Zr2TiCo6Ge3 (Immm) by DFT (PBEsol) -> energy of mixing from TiCo2Ge and ZrCo2Ge in the Fm-3m structure 6.269 meV/atom, Poisson's ratio (Hill average) 0.330, longitudinal speed of sound in a polycrystal 5.845 km/s, transverse speed of sound in a polycrystal 2.943 km/s, elastic Debye temperature 418.4 K
ScRu3B2 (P6/mmm) by r2SCAN+SOC -> volume 13 Å³/atom
orthorhombic Sn2Pd2CuAg3 (Amm2) by MS-PBEl (remark: doubtful: it includes the strain energy of another functional's geometry) -> formation energy -0.2 eV/atom
hexagonal Ta2ZrC (P63/mmc) by DFT (r2SCAN) -> formation energy -0.4 eV/atom
trigonal Pt2ZrS2Te4 (P3m1), at 0.5 GPa by r2SCAN+rVV10 -> density of states within about 0.2 eV of the Fermi level 0.387 states/eV per atom
monoclinic In3ZnCa2 (Cm) by SevenNet-0 (machine-learned potential) -> formation energy -0.4 eV/atom
orthorhombic cobalt monosilicide (Pnma) by SevenNet-l3i5 (machine-learned potential) -> volume 12 Å³/atom
orthorhombic Ag2GeS2Te (Cmc21) by DFT (r2SCAN) -> volume 25 Å³/atom
tetragonal Al4Ni3Fe (P4/mmm), -1.2% biaxial strain in the (100) plane by PET-OMAD-S (machine-learned potential) -> volume 12 Å³/atom
rhombohedral Ga2RaH6 (R3m) by rVV10 (remark: without LO-TO splitting) -> highest zone-center phonon 1744 cm-1
tetragonal silver gallium sulfide, +3% biaxial strain in the (110) plane by hybrid DFT (HSE06) -> lowest optical phonon at the zone centre (negative if imaginary) 38.73 cm⁻¹
NiWF6 (R-3) by r2SCAN+rVV10 -> largest spin moment on one atom 1.680 μB
monoclinic In4PtPd3 (Pm) by DFT (LDA) -> density of states within about 0.2 eV of the Fermi level 0.425 states/eV per atom
tetragonal Al2Sc2YN5 (I4/mmm) by DFT (PBEsol) -> lowest optical phonon at the zone centre (negative if imaginary) -223.3 cm⁻¹
Co2C (Pnnm), -1.2% uniaxial strain along [100] by DFT (LDA) -> density of states within about 0.2 eV of the Fermi level 0.915 states/eV per atom
monoclinic AgTe2S (Cm) by DFT (r2SCAN) -> calculated band gap 0.0 eV